First-principles data

Crystal & Space group & System & Theory & Remark & Result \\
\hline
rhombohedral ordered YSc$_{0.5}$Al$_{0.5}$N$_{2}$ & R$\bar{3}$m & - & PET-OMAD-S (machine-learned potential) & - & lowest zone-center optical phonon frequency (negative if imaginary) 102.1 1/cm \\
rhombohedral Ga$_{2}$CS & R3m & +1% axial strain in the [0001] direction & GGA-PBEsol & - & energy relative to the unstrained structure 0.573 meV/atom; uniaxial stress (+ tensile, − compressive) 1.352 GPa \\
cubic Si$_{3}$C$_{5}$ & P$\bar{4}$3m & - & GGA-PBE & - & lattice parameter a 4.202 Å; density ρ 3.230 g/cm^3; average nearest-neighbor distance 1.746 Å \\
hexagonal Sc-Ni compound ScNi$_{5}$ & P6/mmm & - & GGA-PBEsol & - & net spin moment 0.26 μB per atom \\
tetragonal rubidium gallium copper nitride RbGaCuN$_{2}$ & P$\bar{4}$m2 & - & LDA & - & density ρ 4.948 g/cm^3; average nearest-neighbor distance 2.182 Å; lattice parameter a 3.662 Å; lattice parameter c 6.175 Å; average distance from the Ga site to its 4 nearest neighbors 1.992 Å \\
WSe2 & - & sheet, on the lattice of TiSe2 & PW91 & - & D(E) averaged from about 0.2 eV below to about 0.2 eV above E$_{F}$ 0.397 states/eV per atom \\
orthorhombic ordered W$_{0.5}$Mo$_{0.5}$ & Cmmm & (001)-plane biaxial strain: -3.6%, cell clamped out of plane & EAM (force field) & without LO-TO splitting & highest Γ-point phonon frequency 288 1/cm \\
As$_{2}$S$_{3}$ & - & sheet, uniaxial strain ε$_{yy}$ = +2%, y in-plane and ⊥ shortest lattice vector & GGA-PBEsol & - & valence band maximum below the vacuum level 5.77 eV \\